{"formula": "In3GeO6", "sg": "Cmc21, orthorhombic", "xc": "DFT-r2SCAN", "bulk modulus B [GPa]": 143}
{"formula": "Au2Si", "sg": "Fm-3m, cubic", "xc": "DFT-r2SCAN", "bulk modulus B [GPa]": 132}
{"formula": "NaAgS2O3·H2O", "sg": "Pc, monoclinic", "xc": "DFT-r2SCAN", "bulk modulus B [GPa]": 34}
{"formula": "Sc2ZrZnN", "sg": "P4/mmm", "xc": "DFT-r2SCAN", "bulk modulus B [GPa]": 126}
{"formula": "AgRhMg", "sg": "P3m1, trigonal", "xc": "DFT-r2SCAN", "bulk modulus B [GPa]": 121}
{"formula": "AlGaTi4", "sg": "C2/m, monoclinic", "xc": "DFT-r2SCAN", "bulk modulus B [GPa]": 123}
{"formula": "Al4PtLa", "sg": "Cmcm, orthorhombic", "xc": "DFT-r2SCAN", "bulk modulus B [GPa]": 91}
{"formula": "Ir4HfY3", "sg": "P4/mmm, tetragonal", "xc": "DFT-r2SCAN", "bulk modulus B [GPa]": 155}